{"compound": "reactant complex of the gas-phase ligand exchange Co(Me-amd)2 + Zn(C2H5)2 → Co(Me-amd)(C2H5) + Zn(Me-amd)(C2H5)", "system": "quartet; Me-amd: N,N'-dimethylacetamidinate", "method": "ωB97X-D3(BJ)", "Co-N distance (bond that the reaction breaks) [Å]": 2.02, "Co-N Mayer bond order (bond that the reaction breaks)": 0.98, "Zn-C distance (bond that the reaction breaks) [Å]": 1.99, "Zn-C Mayer bond order (bond that the reaction breaks)": 0.96, "Co-C distance (bond that the reaction forms) [Å]": 3.56, "Co-C Mayer bond order (bond that the reaction forms)": 0.00}
{"compound": "the gas-phase ligand exchange Co(Me-amd)2 + AlH3 → CoH(Me-amd) + AlH2(Me-amd)", "system": "Me-amd: N,N'-dimethylacetamidinate", "method": "ωB97X-D3(BJ)", "Co-N distance (reacting bond in the first reactant) [Å]": 2.03, "Co-N Mayer bond order (reacting bond in the first reactant)": 1.08, "Hirshfeld charge on the Co in the first reactant [e]": 0.37, "Al-H distance (reacting bond in the second reactant) [Å]": 1.59, "Al-H Mayer bond order (reacting bond in the second reactant)": 0.95, "Hirshfeld charge on the Al in the second reactant [e]": 0.49}